Calculated properties

gaseous Ti(vinyl)4, name: tetravinyltitanium
functional: r2SCAN-D4//ωB97X-D3(BJ)
remark: not checked against measurements
first vertical ionization energy: 8.64 eV
adiabatic ionisation energy to the rearranged cation: 4.95 eV
EA_v: 0.59 eV
electron affinity (adiabatic): 1.14 eV
vertical photodetachment energy of the anion: 1.44 eV

gaseous AlH2(hmds), name: (bis(trimethylsilyl)amido)dihydridoaluminium
functional: r2SCAN-D4//ωB97X-D3(BJ)
remark: this method's mean absolute error is over its lab check's limit
first vertical ionization energy: 8.32 eV

gaseous VMe4, name: tetramethylvanadium
functional: r2SCAN-D4//ωB97X-D3(BJ)
remark: not checked against measurements
first vertical ionization energy: 7.03 eV
IE_ad: 6.84 eV
EA_v: 0.88 eV
electron affinity (adiabatic): 1.30 eV
vertical photodetachment energy of the anion: 1.61 eV

gaseous Si2, name: disilicon
functional: B2GP-PLYP-D3(BJ)//ωB97X-D3(BJ)
remark: not checked against measurements
first vertical ionization energy: 7.80 eV
EA_v: 2.03 eV
vertical photodetachment energy of the anion: 2.10 eV

gaseous SnH(NH2)2, name: diamidohydridotin
functional: r2SCAN-D4//ωB97X-D3(BJ)
remark: not checked against measurements
first vertical ionization energy: 7.43 eV
IE_ad: 6.78 eV
EA_v: 0.96 eV
electron affinity (adiabatic): 1.73 eV
vertical photodetachment energy of the anion: 2.47 eV

gaseous Al(C5Me5)Me2, name: dimethyl(pentamethylcyclopentadienyl)aluminium
functional: B2GP-PLYP-D3(BJ)//ωB97X-D3(BJ)
remark: not checked against measurements
first vertical ionization energy: 7.30 eV
IE_ad: 6.99 eV

gaseous Cu(acac)(C2H4), name: (acetylacetonato)(ethylene)copper
functional: ωB97M-V//ωB97X-D3(BJ)
remark: not checked against measurements
first vertical ionization energy: 8.09 eV
IE_ad: 7.69 eV

gaseous Zr(OMe)4(OH2), name: aquatetramethoxozirconium
functional: r2SCAN-D4//ωB97X-D3(BJ)
remark: not checked against measurements
first vertical ionization energy: 8.48 eV
IE_ad: 8.04 eV

gaseous ZnEt(NCO), name: ethyl(isocyanato)zinc
functional: CCSD(T)//ωB97X-D3(BJ)
remark: not checked against measurements; an electronic state is unsure
first vertical ionization energy: 10.43 eV

gaseous SnH3I, name: trihydridoiodotin
functional: PBE0-D3(BJ)//ωB97X-D3(BJ)
remark: not checked against measurements
first vertical ionization energy: 9.43 eV
IE_ad: 9.13 eV
electron affinity (adiabatic): 0.97 eV

gaseous AlEtCl2, name: dichloro(ethyl)aluminium
functional: r2SCAN-D4//ωB97X-D3(BJ)
remark: this method's mean absolute error is over its lab check's limit
first vertical ionization energy: 10.07 eV

gaseous VO(OMe)2, name: dimethoxooxovanadium
functional: B2GP-PLYP-D3(BJ)//ωB97X-D3(BJ)
remark: not checked against measurements
first vertical ionization energy: 7.54 eV
IE_ad: 7.44 eV
EA_v: 0.40 eV
electron affinity (adiabatic): 0.84 eV
vertical photodetachment energy of the anion: 1.37 eV